Computed values

crystal & case & functional & C-H bond length in the transition state (breaking bond) [Å] & magnitude of the imaginary frequency at the transition state in the rigid-slab approximation [cm-1] & q$_{ads}$(TS), net Bader charge [e] & ΔE$_{ZPE}$‡ for the forward reaction [eV] \\
\hline
the reaction RuCp2* → Ru(cyclo[CCHCHCHCH])(Cp)* + H* on Ru(0001) precovered with 7.5 H per nm² & 1.59 nm² cell & rev-vdW-DF2 & 1.51 & 790 & -0.08 & -0.15 \\